{"compound": "aqueous-phase reaction of H2O with SiH2(SiH3)-SiH3 (Si cluster model) that breaks the Si-Si bond", "system": "microsolvated by 4 additional waters, in pure water, direct adduct-free channel", "method": "ωB97M-V/C-PCM//B3LYP-D4", "remark": "this method missed its lab check", "Δ‡G at 25 °C (greatest increase from the reactants or any preceding local minimum) [kJ/mol]": 142.5, "lg(k/s⁻¹) per bond from Eyring theory in pure H2O at 25 °C": -12.2}
{"compound": "the aqueous cleavage of the Si-O bond of Si(OH)2-O in the ring Si(OH)2O(SiH2O)4 (a cluster model of SiO2) by H2PO4⁻", "system": "3 further explicit waters, etchant at 1 mol/L, an alternative to the lowest path found, associative path", "method": "ωB97M-V/SMD//B3LYP-D4", "remark": "this method missed its lab check", "Δ‡G at 25 °C (greatest increase from the reactants or any preceding local minimum) [kJ/mol]": 66.5}
{"compound": "the aqueous cleavage of the B-O bond of [BF3-OSiH3]⁻ (a cluster model of borosilicate glass) by water", "system": "3 further explicit waters, in pure water, an alternative to the lowest path found, dissociative path", "method": "r2SCAN-D4/SMD//B3LYP-D4", "remark": "this method missed its lab check; rough, as a constrained structure stands in for a saddle", "Δ‡G at 25 °C (greatest increase from the reactants or any preceding local minimum) [kJ/mol]": 153.8}
{"compound": "the aqueous oxidation of the Si-Si bond of Si(OH)F-Si on an edge of a ten-atom cage cut from silicon and capped with H, as on a (100) face (a cluster model of silicon) by H2O2 with HF", "system": "3 further explicit waters, etchant at 1 mol/L, its parts already together, an alternative to the lowest path found, multistep oxidation", "method": "ωB97M-V/C-PCM//B3LYP-D4", "remark": "this method missed its lab check", "Δ‡G at 25 °C (greatest increase from the reactants or any preceding local minimum) [kJ/mol]": 79.0}
{"compound": "aqueous Ti-O scission with OH⁻ as the etching species (Ti(OH)2F-OTi(OH)3 cluster for TiO2)", "system": "explicit solvation by 3 extra waters, 1 molar etchant, hydrolytic mechanism", "method": "r2SCAN-D4/SMD//B3LYP-D4", "remark": "this method missed its lab check; the metal has fewer neighbors than in many solids, so may react far more easily than its film; the metal may hold too few waters; ωB97M-V's barriers on metals are below measured ones; forms with a further bridge, which can be much lower, were left out", "Δ‡G at 25 °C (greatest increase from the reactants or any preceding local minimum) [kJ/mol]": 30.7, "log10 of the per-bond transition state theory rate in s⁻¹ at 25 °C in 1 M etchant": 7.4}
{"compound": "wet chemical oxidation of the Si-Si bond in silicon (cluster model SiF3-SiH2OH) by aqueous HO2⁻", "system": "1 M etchant, 3 extra explicit solvent waters, competing path to the lowest found, oxidation in multiple steps", "method": "ωB97M-V/SMD//B3LYP-D4", "remark": "this method missed its lab check", "Δ‡G at 25 °C (greatest increase from the reactants or any preceding local minimum) [kJ/mol]": 70.4}
{"compound": "aqueous Ge-Si scission with HF2⁻ as the etching species (GeH2F-SiH3 cluster for SiGe)", "system": "with 3 extra explicit water molecules and 1 M etchant, via a direct route with no adduct, other than the lowest route identified", "method": "LC-ωPBE-D3(BJ)/SMD//B3LYP-D4", "remark": "this method missed its lab check; ωB97M-V's barriers for Ge and SiGe are far above those from measured etch rates", "Δ‡G at 25 °C (greatest increase from the reactants or any preceding local minimum) [kJ/mol]": 167.0}
{"compound": "aqueous-phase scission of the silicon–oxygen bond in Si(GeH3)3-OH (a molecular model for SiGe) by HF", "system": "3 extra explicit H2O, [etchant] = 1 M, associative pathway", "method": "LC-ωPBE-D3(BJ)/SMD//B3LYP-D4", "remark": "this method missed its lab check", "Δ‡G at 25 °C (greatest increase from the reactants or any preceding local minimum) [kJ/mol]": 65.9, "log10 of the per-bond transition state theory rate in s⁻¹ at 25 °C in 1 M etchant": 1.2}
{"compound": "aqueous-phase scission of the silicon–oxygen bond in SiF3-OSi(OH)3 (a molecular model for SiO2) by HF", "system": "2 extra explicit H2O, [etchant] = 1 M, associative pathway", "method": "ωB97M-V/C-PCM//B3LYP-D4", "remark": "this method missed its lab check", "Δ‡G at 25 °C (greatest increase from the reactants or any preceding local minimum) [kJ/mol]": 55.9, "log10 of the per-bond transition state theory rate in s⁻¹ at 25 °C in 1 M etchant": 3.0}
{"compound": "the aqueous oxidation of the Ge-Si bond of GeH(OH)2-SiH3 (a cluster model of SiGe) by H2O2 with HCl", "system": "3 further explicit waters, etchant at 1 mol/L, its parts already together, multistep oxidation", "method": "LC-ωPBE-D3(BJ)/SMD//B3LYP-D4", "remark": "this method missed its lab check; ωB97M-V's barriers for Ge and SiGe are far above those from measured etch rates", "Δ‡G at 25 °C (greatest increase from the reactants or any preceding local minimum) [kJ/mol]": 97.5, "log10 of the Eyring rate constant per bond (s⁻¹) at 25 °C and 1 M preassociated etchant": -4.3}
{"compound": "hydrolysis of Si(CH2Cl)(CH3)2-OSiH3 at the Si-O bond by H2O in water (cluster model of a silylated oxide or low-k film)", "system": "microsolvated by 3 additional waters, in pure water, associative channel", "method": "ωB97M-V/SMD//B3LYP-D4", "remark": "this method missed its lab check", "Δ‡G at 25 °C (greatest increase from the reactants or any preceding local minimum) [kJ/mol]": 134.1, "lg(k/s⁻¹) per bond from Eyring theory in pure H2O at 25 °C": -10.7}
{"compound": "breaking of the Si-N bond in a cluster model of SiCN, SiF3-NHSi(CH3)3, by HF with H3O⁺ participation in the aqueous phase", "system": "3 more waters included explicitly, 1 mol dm⁻³ etchant with its components already associated, proceeds associatively, not by the lowest path found", "method": "LC-ωPBE-D3(BJ)/SMD//B3LYP-D4", "remark": "this method missed its lab check; rough, as a constrained structure stands in for a saddle; ωB97M-V's Si-N barriers are far below those from measured etch rates", "Δ‡G at 25 °C (greatest increase from the reactants or any preceding local minimum) [kJ/mol]": 86.7}
{"compound": "the aqueous oxidation of the Ge-Ge bond of Ge(GeH3)(OH)F-GeH3 (a cluster model of germanium) by H2O2", "system": "3 further explicit waters, etchant at 1 mol/L, multistep oxidation", "method": "PBE0-D3(BJ)/SMD//B3LYP-D4", "remark": "this method missed its lab check; ωB97M-V's barriers for Ge and SiGe are far above those from measured etch rates", "Δ‡G at 25 °C (greatest increase from the reactants or any preceding local minimum) [kJ/mol]": 104.6, "log10 of the per-bond transition state theory rate in s⁻¹ at 25 °C in 1 M etchant": -5.5}
{"compound": "the aqueous cleavage of the Ti-O bond of TiF3-OSi(OH)3 (a cluster model of a silicate of Ti) by HF", "system": "3 further explicit waters, etchant at 1 mol/L, a path on which the metal first binds the new group", "method": "LC-ωPBE-D3(BJ)/SMD//B3LYP-D4", "remark": "this method missed its lab check; the metal has fewer neighbors than in many solids, so may react far more easily than its film; the metal may hold too few waters; ωB97M-V's barriers on metals are below measured ones; forms with a further bridge, which can be much lower, were left out", "Δ‡G at 25 °C (greatest increase from the reactants or any preceding local minimum) [kJ/mol]": 36.7, "log10 of the per-bond transition state theory rate in s⁻¹ at 25 °C in 1 M etchant": 6.4}
{"compound": "aqueous-phase silicon–nitrogen bond scission by two HF in silicon nitride modeled as the Si(NH2)(OH)2-N(SiH3)2 cluster", "system": "3 more waters included explicitly, 1 mol dm⁻³ etchant with its components already associated, proceeds associatively, not by the lowest path found", "method": "r2SCAN-D4/SMD//B3LYP-D4", "remark": "this method missed its lab check; ωB97M-V's Si-N barriers are far below those from measured etch rates", "Δ‡G at 25 °C (greatest increase from the reactants or any preceding local minimum) [kJ/mol]": 27.1}
{"compound": "the aqueous cleavage of the Si-N bond of Si(NH2)2(OH)-NHSiH3 (a cluster model of silicon nitride) by HF with acetic acid", "system": "3 further explicit waters, etchant at 1 mol/L, its parts already together, an alternative to the lowest path found, associative path", "method": "r2SCAN-D4/SMD//B3LYP-D4", "remark": "this method missed its lab check; ωB97M-V's Si-N barriers are far below those from measured etch rates", "Δ‡G at 25 °C (greatest increase from the reactants or any preceding local minimum) [kJ/mol]": 50.0}
{"compound": "oxidation of the Ge-Si bond of GeH(SiH3)(OH)-SiH3, a molecular model of SiGe, by CH₃C(O)OOH with HF in aqueous solution", "system": "3 extra explicit water molecules, etchant 1 M with components pre-complexed, non-lowest alternative, multi-step oxidation", "method": "LC-ωPBE-D3(BJ)/SMD//B3LYP-D4", "remark": "this method missed its lab check; ωB97M-V's barriers for Ge and SiGe are far above those from measured etch rates", "Δ‡G at 25 °C (greatest increase from the reactants or any preceding local minimum) [kJ/mol]": 99.4}
{"compound": "breaking of the Si-O bond in a cluster model of SiO2, SiF3-OSiH3, on reaction with F⁻ in the aqueous phase", "system": "2 extra explicit H2O, [etchant] = 1 M, associative pathway", "method": "ωB97M-V/SMD//B3LYP-D4", "remark": "this method missed its lab check", "Δ‡G at 25 °C (greatest increase from the reactants or any preceding local minimum) [kJ/mol]": 48.9, "log10 of the per-bond transition state theory rate in s⁻¹ at 25 °C in 1 M etchant": 4.2}
{"compound": "aqueous cleavage of the Si-O bond of Si(OH)3-OH by F⁻ with NH4⁺", "system": "3 more waters included explicitly, 1 mol dm⁻³ etchant with its components already associated, proceeds associatively, not by the lowest path found", "method": "ωB97M-V/C-PCM//B3LYP-D4", "remark": "this method missed its lab check; a structure keeps a stray imaginary mode", "Δ‡G at 25 °C (greatest increase from the reactants or any preceding local minimum) [kJ/mol]": 47.2}
{"compound": "Si-O scission by HF(aq) + H3O⁺(aq) in SiF3-OZr(OH)3 (Zr silicate cluster)", "system": "extra explicit H2O: 3, etchant: 1 mol/L, preassociated, mechanism: associative", "method": "LC-ωPBE-D3(BJ)/SMD//B3LYP-D4", "remark": "this method missed its lab check; the metal has fewer neighbors than in many solids, so may react far more easily than its film; the metal may hold too few waters; forms with a further bridge, which can be much lower, were left out", "Δ‡G at 25 °C (greatest increase from the reactants or any preceding local minimum) [kJ/mol]": 39.5, "log10 of the Eyring rate constant per bond (s⁻¹) at 25 °C and 1 M preassociated etchant": 5.9}
{"compound": "GeH2(OH)–SiH3 + H3O⁺(aq) (Ge–Si acid hydrolysis, SiGe cluster model)", "system": "plus 3 explicit H2O, etchant conc. 1 M, proceeding associatively on a path other than the lowest found", "method": "r2SCAN-D4/SMD//B3LYP-D4", "remark": "this method missed its lab check; rough, as a constrained structure stands in for a saddle; probably too high, as the hydronium must stay beside the bond; ωB97M-V's barriers for Ge and SiGe are far above those from measured etch rates", "Δ‡G at 25 °C (greatest increase from the reactants or any preceding local minimum) [kJ/mol]": 195.6}
{"compound": "bond-breaking attack by aqueous HF, with H3O⁺ present, on the Zr–O bond of the Zr-silicate model cluster ZrF3–OSi(OH)3", "system": "pathway via initial coordination of the entering group to the metal, an alternative to the lowest one located, 3 additional explicit waters, preassembled etchant at 1 mol/L", "method": "LC-ωPBE-D3(BJ)/SMD//B3LYP-D4", "remark": "this method missed its lab check; the metal has fewer neighbors than in many solids, so may react far more easily than its film; the metal may hold too few waters; ωB97M-V's barriers on metals are below measured ones; forms with a further bridge, which can be much lower, were left out", "Δ‡G at 25 °C (greatest increase from the reactants or any preceding local minimum) [kJ/mol]": 37.4}
{"compound": "the aqueous cleavage of the Ga-As bond of Ga(OH)2(H2O)-AsH2 (a cluster model of GaAs) by HF", "system": "no further explicit waters, etchant at 1 mol/L, a path on which the metal first binds the new group", "method": "PBE0-D3(BJ)/SMD//B3LYP-D4", "remark": "this method missed its lab check; the metal has fewer neighbors than in many solids, so may react far more easily than its film; the metal may hold too few waters; ωB97M-V's barriers on metals are below measured ones", "Δ‡G at 25 °C (greatest increase from the reactants or any preceding local minimum) [kJ/mol]": 77.5, "log10 of the per-bond transition state theory rate in s⁻¹ at 25 °C in 1 M etchant": -0.8}
{"compound": "aqueous cleavage of the Si-O bond of Si(CH3)(OH)2-OH (a cluster model of a low-k organosilicate) by OH⁻", "system": "3 extra explicit H2O, [etchant] = 1 M, associative pathway", "method": "ωB97M-V/C-PCM//B3LYP-D4", "remark": "this method missed its lab check", "Δ‡G at 25 °C (greatest increase from the reactants or any preceding local minimum) [kJ/mol]": 50.2, "log10 of the per-bond transition state theory rate in s⁻¹ at 25 °C in 1 M etchant": 4.0}